DFT results

When SnSi2Ge2 (space group #8) is calculated with GFN1-xTB (tight binding), the volume is 24.6 Å³/atom.
We ran PET-OMAD-S (machine-learned potential) on Ca2CdSi (space group #225) and found that its longitudinal speed of sound in a polycrystal is 4.493 km/s, its transverse speed of sound in a polycrystal is 2.614 km/s and its elastic Debye temperature is 298.6 K.
We ran r²SCAN on InAl7N5AsP2 (space group #6) and found that its shortest distance from P to its first shell of neighbours is 2.231 Å and its longest distance from P to its first shell of neighbours is 2.401 Å.
We ran GGA-PBEsol on Sn2TaNbO7 (space group #8) (uniaxially strained by +2% along [001]) and found that its calculated band gap is 1.61 eV.
We ran GGA-PBEsol on Mg3BeS4 (space group #166) and found that its lowest optical phonon at the zone centre (negative if imaginary) is -158.1 cm⁻¹, its mean electronic relative permittivity is 6.227, its long-wavelength refractive index (mean over directions) is 2.495 and its birefringence (extraordinary less ordinary index) is -0.026.
When NbMoSeTe3 (space group #156) (-3% isotropic strain within the (0001) plane) is calculated with rVV10, the spin polarisation near the Fermi level is -2.17 %, the largest spin moment on one atom is 0.250 μB, the energy relative to the unstrained cell is 20.66 meV/atom and the mean in-plane stress, positive in tension is -4.475 GPa.
We ran LDA on In3Al2P4Sb (space group #44) (uniaxially strained by +1.6% along [100]) and found that its calculated smallest direct gap is 0.577 eV.
We ran r²SCAN on CaHf2Ir2 (space group #139) and found that its resistivity times mean free path, ρλ (along c) is 12.73 10⁻¹⁶ Ω m².
We ran r²SCAN on Mg2Zr2Al (space group #139) (remark: without LO-TO splitting) and found that its highest zone-center phonon is 315 cm-1.
When Hf3AuCu2 (space group #123) is calculated with vdW-DF-cx, the density of states within about 0.2 eV of the Fermi level is 1.147 states/eV per atom.
We ran GGA-PBEsol on In4PBiSb2 (space group #38) (remark: without LO-TO splitting) and found that its highest zone-center phonon is 271 cm-1.
We ran r²SCAN on TiCuAl4 (space group #156) and found that its density of states within about 0.2 eV of the Fermi level is 0.629 states/eV per atom, its Drude plasma energy (mean over directions) is 5.008 eV, its Drude plasma energy (in the basal plane) is 5.549 eV, its Drude plasma energy (along c) is 3.695 eV, its resistivity times mean free path, ρλ (mean over directions) is 10.11 10⁻¹⁶ Ω m² and its resistivity times mean free path, ρλ (in the basal plane) is 9.148 10⁻¹⁶ Ω m².